Simulation summary

* Ba3La4O9 [R3]: hybrid DFT (HSE06) calculated bandgap energy 4.4 eV
* orthorhombic trifluorosulfonium tetrafluoroborate [Pnma, no. 62]: hybrid DFT (HSE06) calculated bandgap energy 7.6 eV
* rhombohedral MgZr6O12 [R-3, no. 148]: r²SCAN+rVV10 calculated bandgap energy 0.0 eV
* monoclinic Mg7Cd16ZnSe16S8 [Pm, no. 6]: HSEsol calculated bandgap energy 2.3 eV
* tetragonal KAgO [I4/mmm, no. 139]: DFT (r2SCAN) calculated bandgap energy 1.9 eV
* Ca6N3HI2 [P-3m1]: hybrid DFT (HSE06) calculated bandgap energy 3.1 eV
* Ho3TaO7 [C2221]: hybrid DFT (HSE06) (remark: 4f levels left out) calculated bandgap energy 5.2 eV
* trigonal Mg3BiSb [P3m1, no. 156]: hybrid DFT (HSE06) calculated bandgap energy 0.4 eV